Calculated properties

We ran ωB97X-D3(BJ) on the reactant complex of the gas-phase oxidative addition Rh(C2H4)Cp + H2S → RhH(C2H4)Cp(SH) (singlet) and found that its entropy relative to the separated reactants at 298 K and 1 bar is -157.4 J/(mol K) and its q$_{Hirshfeld}$ (first reactant fragment) is -0.14 e.

We ran ωB97X-D3(BJ) on the gas-phase reactant complex of ZnCl$_2$ + CH$_3$CH(CH$_3$)OH -> Zn(CH$_3$CH(CH$_3$)O)Cl + HCl (protolysis) (singlet) and found that its entropy relative to the separated reactants at 298 K and 1 bar is -138.3 J/(mol K) and its q$_{Hirshfeld}$ (first reactant fragment) is -0.21 e.

When an intermediate of the gas-phase ligand exchange Co(Me-amd)2 + SiH2Cl2 → Co(Me-amd)Cl + SiH2ClN(C(CH3)(NCH3))(CH3) (quartet, with both the old and the new bonds; Me-amd: N,N'-dimethylacetamidinate) is calculated with ωB97X-D3(BJ), the entropy relative to the separated reactants at 298 K and 1 bar is -199.0 J/(mol K), the bond length d_Co–Si of the additional bond between the two reacting species is 2.62 angstrom, the Co–Si Mayer BO (additional inter-reactant bond) is 0.21, the bond length d_Co–H of the additional bond between the two reacting species is 1.87 angstrom, the Co–H Mayer BO (additional inter-reactant bond) is 0.24 and the q$_{Hirshfeld}$ (first reactant fragment) is 0.20 e.

We ran ωB97X-D3(BJ) (ωB97X-V for some structures) on the product complex of the gas-phase ligand exchange Mo(N(CH3)2)4 + AlCl3 → Mo(N(CH3)2)3Cl + Al(N(CH3)2)Cl2 (singlet) (remark: spin-contaminated) and found that its entropy relative to the separated reactants at 298 K and 1 bar is -198.2 J/(mol K).

When the product complex of the gas-phase ligand exchange Pt(acac)2 + Al(CH3)2Cl → Pt(acac)Cl + Al(acac)(CH3)2 (singlet; acac: acetylacetonate) is calculated with ωB97X-D3(BJ), the entropy relative to the separated reactants at 298 K and 1 bar is -175.9 J/(mol K) and the q$_{Hirshfeld}$ (first reactant fragment) is 0.23 e.

When an intermediate of the gas-phase oxidative addition NbCp(CO)3 + CH4 → NbH(CH3)Cp(CO)3 (singlet, with both the old and the new bonds, off the path) is calculated with ωB97X-D3(BJ), the entropy relative to the separated reactants at 298 K and 1 bar is -130.4 J/(mol K) and the q$_{Hirshfeld}$ (first reactant fragment) is -0.08 e.

We ran ωB97X-D3(BJ) on the reactant complex of the gas-phase silylation Cu(iPr-amd) + SiH2Cl2 → Cu(SiHCl2) + HiPr-amd (singlet; HiPr-amd: N,N'-diisopropylacetamidine, iPr-amd: N,N'-diisopropylacetamidinate) and found that its entropy relative to the separated reactants at 298 K and 1 bar is -170.8 J/(mol K), its bond length d_Cu–H of the additional bond between the two reacting species is 1.54 angstrom, its Cu–H Mayer BO (additional inter-reactant bond) is 0.44 and its q$_{Hirshfeld}$ (first reactant fragment) is 0.09 e.

When the reactant complex of the gas-phase ligand exchange NbH3Cp2 + Zn(C2H5)2 → NbH2(C2H5)Cp2 + ZnH(C2H5) (singlet) is calculated with ωB97X-D3(BJ), the entropy relative to the separated reactants at 298 K and 1 bar is -189.4 J/(mol K), the bond length d_Nb–Zn of the additional bond between the two reacting species is 3.11 angstrom, the Nb–Zn Mayer BO (additional inter-reactant bond) is 0.26, the bond length d_H–Zn of the additional bond between the two reacting species is 1.97 angstrom, the H–Zn Mayer BO (additional inter-reactant bond) is 0.17 and the q$_{Hirshfeld}$ (first reactant fragment) is 0.27 e.

We ran ωB97X-D3(BJ) on the reactant complex of the gas-phase ligand exchange InF3 + SiH(CH3)3 → InHF2 + SiF(CH3)3 (singlet) and found that its entropy relative to the separated reactants at 298 K and 1 bar is -136.7 J/(mol K), its bond length d_In–Si of the additional bond between the two reacting species is 3.12 angstrom, its In–Si Mayer BO (additional inter-reactant bond) is 0.14 and its q$_{Hirshfeld}$ (first reactant fragment) is -0.26 e.

We ran ωB97X-D3(BJ) on the gas-phase adduct of W(NH$_2$)$_3$Cl$_3$ with NH$_3$ preceding protonolysis to W(NH$_2$)$_4$Cl$_2$ and HCl (singlet) and found that its entropy relative to the separated reactants at 298 K and 1 bar is -147.4 J/(mol K) and its q$_{Hirshfeld}$ (first reactant fragment) is -0.23 e.

We ran ωB97X-D3(BJ) on the reactant complex of the gas-phase ligand exchange AlH(CH3CH(CH3)O)(CH3) + AlH3 → AlH2(CH3CH(CH3)O) + AlH2(CH3) (singlet) and found that its entropy relative to the separated reactants at 298 K and 1 bar is -160.7 J/(mol K), its aluminum–aluminum distance for the additional bond joining the two reactants is 2.68 angstrom, its bond order from Mayer analysis of the extra Al···Al contact between the two reacting species is 0.20, its bond length d_O–Al of the additional bond between the two reacting species is 1.84 angstrom, its O–Al Mayer BO (additional inter-reactant bond) is 0.65 and its q$_{Hirshfeld}$ (first reactant fragment) is 0.06 e.

We ran ωB97X-D3(BJ) on an intermediate in the insertion reaction TiI₄ + GeH₂ → Ti(GeH₂I)I₃ in the gas phase (singlet, with both the old and the new bonds) and found that its entropy relative to the separated reactants at 298 K and 1 bar is -149.1 J/(mol K), its bond length d_I–Ge of the additional bond between the two reacting species is 2.76 angstrom, its I–Ge Mayer BO (additional inter-reactant bond) is 0.47 and its q$_{Hirshfeld}$ (first reactant fragment) is -0.15 e.

When the product complex of the gas-phase protolysis Sc(Me-amd)Cp2 + HCOOH → Sc(HCOO)Cp2 + HMe-amd (singlet; HMe-amd: N,N'-dimethylacetamidine, Me-amd: N,N'-dimethylacetamidinate) is calculated with ωB97X-D3(BJ), the entropy relative to the separated reactants at 298 K and 1 bar is -187.3 J/(mol K) and the q$_{Hirshfeld}$ (first reactant fragment) is 0.26 e.

We ran ωB97X-D3(BJ) on the pre-reaction complex of the gas-phase ligand exchange IrH$_2$F$_4$ + AlH$_3$ → IrH$_3$F$_3$ + AlH$_2$F (doublet) (remark: a species has a lower, rearranged form) and found that its entropy relative to the separated reactants at 298 K and 1 bar is -141.3 J/(mol K).

We ran ωB97X-D3(BJ) on the product complex of the gas-phase silylation Ir(EtCp)(CO)2 + SiH4 → Ir(SiH3)(CO)2 + EtCpH (singlet; EtCpH: 1-ethylcyclopentadiene) and found that its entropy relative to the separated reactants at 298 K and 1 bar is -162.4 J/(mol K) and its q$_{Hirshfeld}$ (first reactant fragment) is 0.11 e.

We ran ωB97X-D3(BJ) on the reactant complex of the gas-phase oxidative addition Rh(Me-amd)(CO)2 + HBr → RhH(Me-amd)Br(CO)2 (singlet; Me-amd: N,N'-dimethylacetamidinate) and found that its entropy relative to the separated reactants at 298 K and 1 bar is -140.4 J/(mol K) and its q$_{Hirshfeld}$ (first reactant fragment) is 0.12 e.

When the gas-phase adduct of Ti(OH)$_3$Br with H$_2$O preceding protonolysis to Ti(OH)$_4$ and HBr (singlet) is calculated with ωB97X-D3(BJ), the entropy relative to the separated reactants at 298 K and 1 bar is -142.5 J/(mol K) and the q$_{Hirshfeld}$ (first reactant fragment) is -0.15 e.

When an intermediate of the gas-phase protolysis Ru(dmpd)2 + HI → Ru(dmpd)I + Hdmpd (singlet, whose only reacting bonds are the old Ru-C and the new H-C; Hdmpd: 2,4-dimethyl-1,3-pentadiene, dmpd: 2,4-dimethylpentadienyl) is calculated with ωB97X-D3(BJ), the entropy relative to the separated reactants at 298 K and 1 bar is -142.4 J/(mol K), the bond length d_Ru–H of the additional bond between the two reacting species is 1.88 angstrom, the Ru–H Mayer BO (additional inter-reactant bond) is 0.23 and the q$_{Hirshfeld}$ (first reactant fragment) is 0.60 e.

When the gas-phase ReCl$_5$ + AlH(CH$_3$)$_2$ ligand-exchange product complex before dissociation into ReHCl$_4$ and Al(CH$_3$)$_2$Cl (triplet) is calculated with ωB97X-D3(BJ), the entropy relative to the separated reactants at 298 K and 1 bar is -169.6 J/(mol K), the bond length d_Cl–Al of the additional bond between the two reacting species is 2.31 angstrom, the Cl–Al Mayer BO (additional inter-reactant bond) is 0.61, the q$_{Hirshfeld}$ (first reactant fragment) is -0.04 e and the total spin population on the atoms of the first reactant is 2.00.

When the encounter complex of Al(CH$_3$)$_2$Cl and HN(CH$_3$)$_2$ in the gas-phase protolysis yielding Al(N(CH$_3$)$_2$)(CH$_3$)Cl and CH$_4$ (singlet) is calculated with ωB97X-D3(BJ), the entropy relative to the separated reactants at 298 K and 1 bar is -176.8 J/(mol K) and the q$_{Hirshfeld}$ (first reactant fragment) is -0.34 e.